rev-vdW-DF2 run on RhCl3 on the (111) surface of rhodium precovered with 6.0 chlorine atoms per nm², slab area 1.01 × 10⁻¹⁴ cm² per cell (remark: an adsorbed state may be short-lived) finished: shortest Rh-Rh bond length at the adsorbate/surface interface = 2.44 angstrom, shortest Cl–Rh bond length between adsorbate and surface = 2.33 angstrom, longest Rh–Cl bond in the adsorbed species = 2.36 angstrom